DFT results

When a surface Ti atom (bonded to H and 8 Si, and to B of the adsorbate; level with the adsorbate-free surface's top heavy atom) beside intact adsorbed BH3 on bare C54-TiSi2(001) (coverage 0.64 per nm²) is calculated with RPBE ΔSCF on r²SCAN+rVV10 geometries (remark: its lab check passed, but had no case like this; the thin slab distorts; the surface is metastable, as it has a lower form; a bond of the surface opens), the core-level Ti 2p3/2 binding-energy shift (relative to the substrate's own line) is 0.58 eV.
When a surface Ti atom (bonded to 5 O, and to O of the adsorbate; 2.6 Å below the adsorbate-free surface's top heavy atom) beside intact adsorbed MeOH on chlorinated rutile TiO2(110), with 2.6 terminal Cl and 2.6 bridging Cl per nm² (adsorbed at an areal density of 0.87/nm²) is calculated with r²SCAN ΔSCF on r²SCAN+rVV10 geometries (remark: its lab check passed, but had no case like this; the substrate's Ti line converged slowly; less sure, as electrons probably drifted into a level that the hole pulls down; less sure for a transition metal in a compound), the core-level Ti 2p3/2 binding-energy shift (relative to the substrate's own line) is 0.12 eV and the final-state (screening) part of the Ti 2p3/2 shift (relative to the substrate's own line) is 0.06 eV.
When a surface Ti atom (bonded to 3 N, and to O and Ru of the adsorbate; 0.2 Å above the adsorbate-free surface's top heavy atom) beside reacted RuO4 (split into Ru (on Ti) and 4 × O (on Ti)) on bare TiN(111), ending in Ti (adsorbed at an areal density of 1.08/nm²) is calculated with PBEsol ΔSCF on r²SCAN+rVV10 geometries (remark: its lab check passed, but had no case like this; other products may be lower), the core-level Ti 2p3/2 binding-energy shift (relative to the substrate's own line) is -0.13 eV.